r²SCAN with spin-orbit coupling predicts that HfGeO4 [I41/a] has a spin splitting at the valence edge in r2SCAN of 0.000 meV, a linear coefficient of the valence edge's spin splitting in r2SCAN of 0.00 eV Å, a share of Rashba's pattern in the valence edge's spins in r2SCAN of 0.00 %, a spin splitting at the conduction edge in r2SCAN of 0.000 meV and a linear coefficient of the conduction edge's spin splitting in r2SCAN of 0.00 eV Å. Boltzmann equation in r²SCAN+rVV10, with Sn's mass set to 28.1 gives triclinic Al$_{2}$O$_{12}$Sn$_{4}$ [P-1] (temperature: 300, grain: 20, mass of: Sn, mass: 28.1) a mean lattice thermal conductivity in grains of 20 nm at 300 K by the Boltzmann equation in r2SCAN, with one element's mass changed of 2.86 W/(m K). DFT (r2SCAN) predicts that La6Al11TaO28 [C2] has a formation energy of -3.47 eV/atom. TASK gives kappa-Ga$_{2}$O$_{3}$ a computed excess of the least direct gap over the band gap in TASK of 0.00 eV. DFT (r2SCAN) predicts that monoclinic LaNiO$_{6}$Te [C2] has a density of 5.92 g/cm³, an energy above competing phases of -38 meV/atom and a cohesive energy of 5.03 eV/atom. r²SCAN+U predicts that monoclinic Ag$_{2}$MnO$_{4}$Zn [P2/c] has a net magnetic moment of 0.00 μB/atom. r²SCAN, static, by perturbation theory gives monoclinic Ag$_{2}$Ga$_{2}$Se$_{3}$Te [C2] a largest static d for like polarisations of 101.83 pm/V and a powder-averaged static d of 62.531 pm/V. HSE06+D3 gives rhombohedral BiSb$_{3}$Te$_{6}$ [R-3m] a volume of 30.7 Å³/atom.